Simulation summary

1. Bi2O2Se (space group I4/mmm), (101) surface, 7.4 Å film: HSE06@PBE calculated band gap 2.6 eV
2. WC-type tungsten mononitride, (11-20) slab, slab thickness = 7.2 Å: PET-OMat-S (machine-learned potential) surface energy 1.8 J/m2
3. TiZr<sub>2</sub>Hf<sub>3</sub>C<sub>3</sub>N<sub>3</sub> (space group P31m, #157): SCAN density of states within about 0.4 eV of the Fermi level 0.300 states/eV per atom
4. anti-CdI2-type dititanium oxide (space group P-3m1, #164), (10-10) slab, slab thickness = 5.2 Å: PBE mean distance to the nearest neighbour 2.027 Å, distance between the film's outermost nuclei 3.738 Å, shortest distance between two atoms 1.981 Å
5. PbSiGe<sub>2</sub> (space group R3m, #160), (11-20) slab, slab thickness = 6.3 Å: PBEsol+D3(BJ) density of states within about 0.2 eV of the Fermi level 0.548 states/eV per atom
6. AlYSi (space group Cmcm, #63), (110) slab, slab thickness = 14.8 Å: PBEsol work function 4.1 eV
7. GaAlNAs (space group P3m1), (11-20) surface, 5.3 Å film: PBEsol electron affinity 4.6 eV
8. Mo2SSeTe2 (space group #156), Se_Te^{×} center (site 2 of 2), 24-atom cell, μ_i = μ_i(pure element): PBE+D3(BJ) formation energy -0.7 eV